Calculated properties

1. TiNa2K2Te4 [C222, orthorhombic]: HSE06 formation energy from the elements -1.0 eV per atom
2. In2SrP2 [R-3m, rhombohedral]: OFR2 formation energy from the elements -0.7 eV per atom
3. Mn3VSe8 [P-3m1]: rVV10 formation energy from the elements -0.5 eV per atom
4. GeSi4C5 [I-4m2]: LDA (remark: doubtful: it includes the strain energy of another functional's geometry) formation energy from the elements -0.2 eV per atom
5. Ga2CdS4 [P-42m, tetragonal]: N12 formation energy from the elements -0.6 eV per atom
6. Pt3SnZrSe10 [P3m1, trigonal]: r2SCAN+rVV10+SOC formation energy from the elements -0.7 eV per atom
7. Zr3S2Se2Te2 [C2/m, monoclinic]: PET-OMat-S (machine-learned potential) (remark: doubtful: it includes the strain energy of another functional's geometry) formation energy from the elements -1.3 eV per atom
8. Ti2Nb2CN3 [Pm, monoclinic]: RPA@r2SCAN formation energy from the elements -1.0 eV per atom